DFT results

HSE06 ΔSCF on r2SCAN+rVV10 geometries run on dried amorphous SiO2, with strained, exposed Si and 1.4 free OH per nm², C atom (bonded to 2 H, N and C) of intact adsorbed BuNH2, coverage 0.69 per nm² (remark: not checked against measurements; one small patch, and a learned potential made the glass; the surface is metastable, as it has a lower form) finished: core-level C 1s binding-energy shift (relative to C bonded to 2 H, N and C in gaseous BuNH2) = 1.29 eV